Computed values

tetragonal pentatungsten trisilicide, monocrystalline with (111) top facet, current flow along [10-1], zero surface specularity | r2SCAN + a Boltzmann size-effect model (remark: not checked against measurements; its bulk resistivity comes from a calculation that missed its lab check) | line resistivity at 295 K (5 nm CD, aspect ratio 1): 80.7 μΩ cm | line resistivity at 295 K (10 nm CD, aspect ratio 1): 62.9 μΩ cm | line resistivity at 295 K (20 nm CD, aspect ratio 1): 54.4 μΩ cm
auricupride (AuCu3), (111) surface orientation, in-plane transport direction orthogonal to [10-1], no grain boundaries, purely diffuse surface scattering | r2SCAN + a Boltzmann size-effect model (remark: not checked against measurements; its bulk resistivity comes from a calculation that missed its lab check) | line resistivity at 295 K (5 nm CD, aspect ratio 1): 21.6 μΩ cm | line resistivity at 295 K (10 nm CD, aspect ratio 1): 12.4 μΩ cm | line resistivity at 295 K (20 nm CD, aspect ratio 1): 7.75 μΩ cm
Ag5Ba (space group #191), single-crystalline, specularity parameter p = 0, average over crystal orientations | RPBE + a Boltzmann size-effect model (remark: not checked against measurements; its bulk resistivity comes from a calculation that missed its lab check) | line resistivity at 295 K (5 nm CD, aspect ratio 1): 65.4 μΩ cm | line resistivity at 295 K (10 nm CD, aspect ratio 1): 45.7 μΩ cm | line resistivity at 295 K (20 nm CD, aspect ratio 1): 35.7 μΩ cm | line resistivity at 295 K (50 nm CD, aspect ratio 1): 30.0 μΩ cm
rock-salt SnAs (space group Fm-3m), (001) top surface, current along [110], single crystal with fully diffuse surfaces | r2SCAN + a Boltzmann size-effect model (remark: not checked against measurements; its bulk resistivity comes from a calculation that missed its lab check; the phonons aren't converged) | line resistivity at 295 K (5 nm CD, aspect ratio 1): 30.4 μΩ cm | line resistivity at 295 K (10 nm CD, aspect ratio 1): 19.6 μΩ cm | line resistivity at 295 K (20 nm CD, aspect ratio 1): 14.2 μΩ cm
CaAg2Ge2 (space group I4/mmm), (110) top surface, current along [1-10], single crystal with fully diffuse surfaces | r2SCAN + a Boltzmann size-effect model (remark: not checked against measurements; its bulk resistivity comes from a calculation that missed its lab check) | line resistivity at 295 K (5 nm CD, aspect ratio 1): 54.1 μΩ cm | line resistivity at 295 K (10 nm CD, aspect ratio 1): 33.6 μΩ cm | line resistivity at 295 K (20 nm CD, aspect ratio 1): 23.3 μΩ cm
L10 CdPt, monocrystalline with (001) top facet, current flow along [100], zero surface specularity | r2SCAN + a Boltzmann size-effect model (remark: not checked against measurements; its bulk resistivity comes from a calculation that missed its lab check) | line resistivity at 295 K (5 nm CD, aspect ratio 1): 36.6 μΩ cm | line resistivity at 295 K (10 nm CD, aspect ratio 1): 20.9 μΩ cm | line resistivity at 295 K (20 nm CD, aspect ratio 1): 12.7 μΩ cm
In2LiRh (space group #225), single-crystalline, specularity parameter p = 0, average over crystal orientations | RPBE + a Boltzmann size-effect model (remark: not checked against measurements; its bulk resistivity comes from a calculation that missed its lab check) | line resistivity at 295 K (5 nm CD, aspect ratio 1): 29.2 μΩ cm | line resistivity at 295 K (10 nm CD, aspect ratio 1): 19.6 μΩ cm | line resistivity at 295 K (20 nm CD, aspect ratio 1): 14.8 μΩ cm | line resistivity at 295 K (50 nm CD, aspect ratio 1): 12.1 μΩ cm
nickel monoboride (NiB) (space group #63), (101) surface orientation, in-plane transport direction orthogonal to [10-1], no grain boundaries, purely diffuse surface scattering | r2SCAN + a Boltzmann size-effect model (remark: not checked against measurements; its bulk resistivity comes from a calculation that missed its lab check) | line resistivity at 295 K (5 nm CD, aspect ratio 1): 36.8 μΩ cm | line resistivity at 295 K (10 nm CD, aspect ratio 1): 22.6 μΩ cm | line resistivity at 295 K (20 nm CD, aspect ratio 1): 15.7 μΩ cm
D019 MoRh3 (space group #194), monocrystalline with (11-20) top facet, current flow along [0001], zero surface specularity | r2SCAN + a Boltzmann size-effect model (remark: not checked against measurements; its bulk resistivity comes from a calculation that missed its lab check) | line resistivity at 295 K (5 nm CD, aspect ratio 1): 30.0 μΩ cm | line resistivity at 295 K (10 nm CD, aspect ratio 1): 25.2 μΩ cm | line resistivity at 295 K (20 nm CD, aspect ratio 1): 22.4 μΩ cm
hexagonal ReB2 (space group P63/mmc), (10-11) top surface, current in that plane and perpendicular to [-12-10], single crystal with fully diffuse surfaces | r2SCAN + a Boltzmann size-effect model (remark: not checked against measurements; its bulk resistivity comes from a calculation that missed its lab check) | line resistivity at 295 K (5 nm CD, aspect ratio 1): 14.3 μΩ cm | line resistivity at 295 K (10 nm CD, aspect ratio 1): 9.06 μΩ cm | line resistivity at 295 K (20 nm CD, aspect ratio 1): 6.39 μΩ cm
tr6-calcium disilicide, (10-11) surface orientation, in-plane transport direction orthogonal to [-12-10], no grain boundaries, purely diffuse surface scattering | r2SCAN + a Boltzmann size-effect model (remark: not checked against measurements; its bulk resistivity comes from a calculation that missed its lab check) | line resistivity at 295 K (5 nm CD, aspect ratio 1): 97.8 μΩ cm | line resistivity at 295 K (10 nm CD, aspect ratio 1): 63.6 μΩ cm | line resistivity at 295 K (20 nm CD, aspect ratio 1): 45.6 μΩ cm
NaTl-type LiZn (space group #227), single-crystalline, specularity parameter p = 0, average over crystal orientations | PBEsol + a Boltzmann size-effect model (remark: not checked against measurements; its bulk resistivity comes from a calculation that missed its lab check) | line resistivity at 295 K (5 nm CD, aspect ratio 1): 23.2 μΩ cm | line resistivity at 295 K (10 nm CD, aspect ratio 1): 15.0 μΩ cm | line resistivity at 295 K (20 nm CD, aspect ratio 1): 10.9 μΩ cm | line resistivity at 295 K (50 nm CD, aspect ratio 1): 8.49 μΩ cm
Ir2Si2Y (space group #139), (111) surface orientation, in-plane transport direction orthogonal to [1-10], no grain boundaries, purely diffuse surface scattering | r2SCAN + a Boltzmann size-effect model (remark: not checked against measurements; its bulk resistivity comes from a calculation that missed its lab check) | line resistivity at 295 K (5 nm CD, aspect ratio 1): 31.9 μΩ cm | line resistivity at 295 K (10 nm CD, aspect ratio 1): 22.0 μΩ cm | line resistivity at 295 K (20 nm CD, aspect ratio 1): 17.0 μΩ cm
C49 zirconium disilicide, (100) surface orientation, in-plane transport direction orthogonal to [001], no grain boundaries, purely diffuse surface scattering | r2SCAN + a Boltzmann size-effect model (remark: not checked against measurements; its bulk resistivity comes from a calculation that missed its lab check) | line resistivity at 295 K (5 nm CD, aspect ratio 1): 121 μΩ cm | line resistivity at 295 K (10 nm CD, aspect ratio 1): 77.4 μΩ cm | line resistivity at 295 K (20 nm CD, aspect ratio 1): 55.0 μΩ cm
hcp rhenium (space group #194), (10-10) surface orientation, in-plane transport direction orthogonal to [-12-10], no grain boundaries, purely diffuse surface scattering | PBEsol + a Boltzmann size-effect model (remark: not checked against measurements; the lattice has imaginary phonons at 295 K in one or more functionals) | line resistivity at 295 K (5 nm CD, aspect ratio 1): 18.0 μΩ cm | line resistivity at 295 K (10 nm CD, aspect ratio 1): 13.8 μΩ cm | line resistivity at 295 K (20 nm CD, aspect ratio 1): 11.7 μΩ cm
L21 GaNi2Sc, monocrystalline with (110) top facet, current flow along [1-10], zero surface specularity | r2SCAN + a Boltzmann size-effect model (remark: not checked against measurements; its bulk resistivity comes from a calculation that missed its lab check) | line resistivity at 295 K (5 nm CD, aspect ratio 1): 41.8 μΩ cm | line resistivity at 295 K (10 nm CD, aspect ratio 1): 31.2 μΩ cm | line resistivity at 295 K (20 nm CD, aspect ratio 1): 26.1 μΩ cm
LiIrIn2 (space group Fm-3m), averaged over orientations, single crystal with fully diffuse surfaces | r2SCAN + a Boltzmann size-effect model (remark: not checked against measurements; its bulk resistivity comes from a calculation that missed its lab check) | line resistivity at 295 K (5 nm CD, aspect ratio 1): 27.9 μΩ cm | line resistivity at 295 K (10 nm CD, aspect ratio 1): 18.4 μΩ cm | line resistivity at 295 K (20 nm CD, aspect ratio 1): 13.5 μΩ cm | line resistivity at 295 K (50 nm CD, aspect ratio 1): 10.7 μΩ cm
Heusler MgNi2Sn, single-crystalline, specularity parameter p = 0, average over crystal orientations | PBEsol + a Boltzmann size-effect model (remark: not checked against measurements; its bulk resistivity comes from a calculation that missed its lab check) | line resistivity at 295 K (5 nm CD, aspect ratio 1): 25.4 μΩ cm | line resistivity at 295 K (10 nm CD, aspect ratio 1): 17.0 μΩ cm | line resistivity at 295 K (20 nm CD, aspect ratio 1): 12.6 μΩ cm | line resistivity at 295 K (50 nm CD, aspect ratio 1): 9.87 μΩ cm
LiRhGa2 (space group Fm-3m), (001) top surface, current along [110], single crystal with fully diffuse surfaces | r2SCAN + a Boltzmann size-effect model (remark: not checked against measurements; its bulk resistivity comes from a calculation that missed its lab check) | line resistivity at 295 K (5 nm CD, aspect ratio 1): 32.6 μΩ cm | line resistivity at 295 K (10 nm CD, aspect ratio 1): 24.0 μΩ cm | line resistivity at 295 K (20 nm CD, aspect ratio 1): 20.0 μΩ cm
D022 Al3Hf (space group #139), Al3Ti-type (D0_22) monocrystal with (001) top facet, current flow along [100], zero surface specularity | r2SCAN + a Boltzmann size-effect model (remark: not checked against measurements; its bulk resistivity comes from a calculation that missed its lab check) | line resistivity at 295 K (5 nm CD, aspect ratio 1): 44.3 μΩ cm | line resistivity at 295 K (10 nm CD, aspect ratio 1): 26.8 μΩ cm | line resistivity at 295 K (20 nm CD, aspect ratio 1): 17.7 μΩ cm
NiAs-type IrSn (space group #194), single-crystalline, specularity parameter p = 0, average over crystal orientations | r2SCAN + a Boltzmann size-effect model (remark: not checked against measurements; its bulk resistivity comes from a calculation that missed its lab check) | line resistivity at 295 K (5 nm CD, aspect ratio 1): 34.1 μΩ cm | line resistivity at 295 K (10 nm CD, aspect ratio 1): 22.3 μΩ cm | line resistivity at 295 K (20 nm CD, aspect ratio 1): 16.3 μΩ cm | line resistivity at 295 K (50 nm CD, aspect ratio 1): 12.7 μΩ cm
LuPd2Si2 (space group #139), single-crystalline, specularity parameter p = 0, average over crystal orientations | r2SCAN+SOC + a Boltzmann size-effect model (remark: not checked against measurements; its bulk resistivity comes from a calculation that missed its lab check) | line resistivity at 295 K (5 nm CD, aspect ratio 1): 43.3 μΩ cm | line resistivity at 295 K (10 nm CD, aspect ratio 1): 30.7 μΩ cm | line resistivity at 295 K (20 nm CD, aspect ratio 1): 24.3 μΩ cm | line resistivity at 295 K (50 nm CD, aspect ratio 1): 20.6 μΩ cm
Co2Si2Y (space group #139), single-crystalline, specularity parameter p = 0, average over crystal orientations | r2SCAN + a Boltzmann size-effect model (remark: not checked against measurements; its bulk resistivity comes from a calculation that missed its lab check) | line resistivity at 295 K (5 nm CD, aspect ratio 1): 45.4 μΩ cm | line resistivity at 295 K (10 nm CD, aspect ratio 1): 29.5 μΩ cm | line resistivity at 295 K (20 nm CD, aspect ratio 1): 21.3 μΩ cm | line resistivity at 295 K (50 nm CD, aspect ratio 1): 16.4 μΩ cm
AlC2Ta3 MAX phase, single-crystalline, specularity parameter p = 0, average over crystal orientations | RPBE + a Boltzmann size-effect model (remark: not checked against measurements; its bulk resistivity comes from a calculation that missed its lab check) | line resistivity at 295 K (5 nm CD, aspect ratio 1): 176 μΩ cm | line resistivity at 295 K (10 nm CD, aspect ratio 1): 103 μΩ cm | line resistivity at 295 K (20 nm CD, aspect ratio 1): 65.7 μΩ cm | line resistivity at 295 K (50 nm CD, aspect ratio 1): 42.9 μΩ cm
Ag2AlSc (space group #225), (111) surface orientation, in-plane transport direction orthogonal to [10-1], no grain boundaries, purely diffuse surface scattering | r2SCAN + a Boltzmann size-effect model (remark: not checked against measurements; its bulk resistivity comes from a calculation that missed its lab check) | line resistivity at 295 K (5 nm CD, aspect ratio 1): 46.3 μΩ cm | line resistivity at 295 K (10 nm CD, aspect ratio 1): 31.6 μΩ cm | line resistivity at 295 K (20 nm CD, aspect ratio 1): 24.1 μΩ cm
orthorhombic rhodium silicide, (101) surface orientation, in-plane transport direction orthogonal to [010], no grain boundaries, purely diffuse surface scattering | r2SCAN + a Boltzmann size-effect model (remark: not checked against measurements; its bulk resistivity comes from a calculation that missed its lab check) | line resistivity at 295 K (5 nm CD, aspect ratio 1): 303 μΩ cm | line resistivity at 295 K (10 nm CD, aspect ratio 1): 222 μΩ cm | line resistivity at 295 K (20 nm CD, aspect ratio 1): 182 μΩ cm
Ca2MgPt2 (space group Immm), (111) top surface, current along [1-10], single crystal with fully diffuse surfaces | r2SCAN + a Boltzmann size-effect model (remark: not checked against measurements; its bulk resistivity comes from a calculation that missed its lab check) | line resistivity at 295 K (5 nm CD, aspect ratio 1): 32.9 μΩ cm | line resistivity at 295 K (10 nm CD, aspect ratio 1): 20.8 μΩ cm | line resistivity at 295 K (20 nm CD, aspect ratio 1): 14.5 μΩ cm
MgAg2In (space group Fm-3m), averaged over orientations, single crystal with fully diffuse surfaces | r2SCAN + a Boltzmann size-effect model (remark: not checked against measurements; its bulk resistivity comes from a calculation that missed its lab check; the lattice has imaginary phonons at 295 K in one or more functionals) | line resistivity at 295 K (5 nm CD, aspect ratio 1): 29.8 μΩ cm | line resistivity at 295 K (10 nm CD, aspect ratio 1): 18.0 μΩ cm | line resistivity at 295 K (20 nm CD, aspect ratio 1): 12.0 μΩ cm | line resistivity at 295 K (50 nm CD, aspect ratio 1): 8.31 μΩ cm
TiSi2-type titanium digermanide, (010) surface on top, [100] current flow, single-crystal, purely diffuse surfaces, axes labelled a shortest, c longest | r2SCAN + a Boltzmann size-effect model (remark: not checked against measurements; its bulk resistivity comes from a calculation that missed its lab check) | line resistivity at 295 K (5 nm CD, aspect ratio 1): 37.0 μΩ cm | line resistivity at 295 K (10 nm CD, aspect ratio 1): 24.9 μΩ cm | line resistivity at 295 K (20 nm CD, aspect ratio 1): 18.7 μΩ cm
calcium nickel nitride (CaNiN) (space group #131), single-crystalline, specularity parameter p = 0, average over crystal orientations | PBEsol + a Boltzmann size-effect model (remark: not checked against measurements; its bulk resistivity comes from a calculation that missed its lab check) | line resistivity at 295 K (5 nm CD, aspect ratio 1): 279 μΩ cm | line resistivity at 295 K (10 nm CD, aspect ratio 1): 156 μΩ cm | line resistivity at 295 K (20 nm CD, aspect ratio 1): 93.6 μΩ cm | line resistivity at 295 K (50 nm CD, aspect ratio 1): 55.4 μΩ cm
RuSb (space group Pnma), (111) top surface, current along [1-10], single crystal with fully diffuse surfaces | r2SCAN + a Boltzmann size-effect model (remark: not checked against measurements; its bulk resistivity comes from a calculation that missed its lab check) | line resistivity at 295 K (5 nm CD, aspect ratio 1): 112 μΩ cm | line resistivity at 295 K (10 nm CD, aspect ratio 1): 94.4 μΩ cm | line resistivity at 295 K (20 nm CD, aspect ratio 1): 86.0 μΩ cm
ScGe (space group Cmcm), (100) top surface, current in that plane and perpendicular to [001], single crystal with fully diffuse surfaces | r2SCAN + a Boltzmann size-effect model (remark: not checked against measurements; its bulk resistivity comes from a calculation that missed its lab check) | line resistivity at 295 K (5 nm CD, aspect ratio 1): 111 μΩ cm | line resistivity at 295 K (10 nm CD, aspect ratio 1): 69.7 μΩ cm | line resistivity at 295 K (20 nm CD, aspect ratio 1): 49.8 μΩ cm